With B2GP-PLYP-D3(BJ)//ωB97X-D3(BJ), we obtain for the gas-phase dissociative ionization e⁻ + Ge(OH)(OtBu) → Ge(OH)⁺ + OtBu + 2 e⁻ (remark: not checked against measurements) a thermochemical threshold energy at 0 K of 10.95 eV.